First-principles data

With DFT-PBEsol, we obtain for PbBe2P2 (P-3m1) an E_form of -0.13 eV atom⁻¹.
Calculations on CaGaO (P4/nmm, No. 129) with DFT-r2SCAN yield an E_form of -1.88 eV atom⁻¹.
With DFT-PBEsol, we obtain for LaSnPb2 (P4/mmm, No. 123) an E_form of -0.55 eV atom⁻¹.
Calculations on ZrVWC2 (R3m) with PET-OMat-S (machine-learned potential) yield an E_form of -0.41 eV atom⁻¹.
With DFT-PBEsol, we obtain for PbTiSe3 (P4mm, No. 99) an E_form of -0.67 eV atom⁻¹.
With DFT-PBEsol, we obtain for Ba3MgS4 (Pm-3m, No. 221) an E_form of -1.77 eV atom⁻¹.
Calculations on CaAl2Ge2 (P-3m1, No. 164) with DFT-r2SCAN yield an E_form of -0.48 eV atom⁻¹.
With DFT-PBE, we obtain for ZrWGe2 (P-6m2, No. 187) (remark: doubtful: it includes the strain energy of another functional's geometry) an E_form of 0.04 eV atom⁻¹.